Simulation summary

Within PET-MAD-S 1.6 (machine-learned potential), a freestanding sheet of ordered SnSe0.5Te1.5 is found to have a formation enthalpy of -0.11 eV per atom.
Na2ZnGeO4 [Pmm2, no. 25] was studied in MACE-MPA-0 (machine-learned potential), where its formation enthalpy equals -1.60 eV per atom.
GaAlNP [R3m] was studied in PBE, where its formation enthalpy equals -0.38 eV per atom.
TiPt2Pd [P4mm, no. 99] was studied in PBEsol (remark: doubtful: it includes the strain energy of another functional's geometry), where its formation enthalpy equals -0.47 eV per atom.
Within LDA, HgZn2SeTe2 [I-4m2, no. 119] is found to have a formation enthalpy of -0.37 eV per atom.
Hf2TaS5Se [P3m1] was studied in PBE (remark: doubtful: it includes the strain energy of another functional's geometry), where its formation enthalpy equals -1.39 eV per atom.
Within vdW-DF-cx, FePtPdNi [Pmmm, no. 47] is found to have a formation enthalpy of -0.12 eV per atom.
Within r²SCAN, TiSiO4 [P63mc, no. 186] (remark: doubtful: it includes the strain energy of another functional's geometry) is found to have a formation enthalpy of -3.12 eV per atom.
BiSb3S6 [R3m] was studied in r²SCAN+rVV10 (remark: doubtful: it includes the strain energy of another functional's geometry), where its formation enthalpy equals -0.34 eV per atom.
Sr2HfPbO6 [P4/mmm, no. 123] was studied in MACE-MPA-0 (machine-learned potential), where its formation enthalpy equals -2.64 eV per atom.
Within PBEsol+D3(BJ), In2BPSb2 [P3m1] is found to have a formation enthalpy of 0.28 eV per atom.
InGaAlAs3 [P3m1, no. 156] was studied in LDA, where its formation enthalpy equals -0.32 eV per atom.
Within PBEsol, Cd2ZnS2Se [Imm2] is found to have a formation enthalpy of -0.65 eV per atom.
Be5Hf [P6/mmm, no. 191] was studied in PBE, where its formation enthalpy equals -0.23 eV per atom.
CrTa3N4 [R-3m, no. 166] was studied in PBE, where its formation enthalpy equals -0.74 eV per atom.
Within PBE, BaLaCo2O6 [P4/mmm, no. 123] (moments aligned ferromagnetically) (remark: doubtful: it includes the strain energy of another functional's geometry) is found to have a formation enthalpy of -2.04 eV per atom.
K5AgS3 [P-62m, no. 189] was studied in r²SCAN+rVV10, where its formation enthalpy equals -1.01 eV per atom.
Within PBE, NiTi2 [Fm-3m, no. 225] is found to have a formation enthalpy of 0.05 eV per atom. When NiTi2 (Fd-3m) is measured, the formation enthalpy is -83.68 kJ/mol (298 K).
Within SCAN, NiGe [P63/mmc, no. 194] (remark: doubtful: it includes the strain energy of another functional's geometry) is found to have a formation enthalpy of -0.31 eV per atom.
Within PBE, WAs2 [I4/mmm] is found to have a formation enthalpy of 0.25 eV per atom.
Within r²SCAN+rVV10, α′-NaV2O5 (initialized as orthorhombic Pmn2_1) (remark: doubtful: it includes the strain energy of another functional's geometry) is found to have a formation enthalpy of -2.59 eV per atom.
Within PET-OMat-S (machine-learned potential), TiTaAl2 [P4/mmm, no. 123] is found to have a formation enthalpy of -0.32 eV per atom.
Within PBEsol, Sc4In3N7 [C2/m, no. 12] is found to have a formation enthalpy of -1.08 eV per atom.
HfZrTaN3 [P3m1, no. 156] was studied in AM05 (remark: doubtful: it includes the strain energy of another functional's geometry), where its formation enthalpy equals -1.78 eV per atom.